| Crystal | Space group | Method | Spacing between the uppermost valence band and the next one of like spin [eV] |
|---|---|---|---|
| CdMn2Br6 (cadmium manganese bromide) | P-31m, #162 | r2SCAN+U+rVV10 | 0.00 |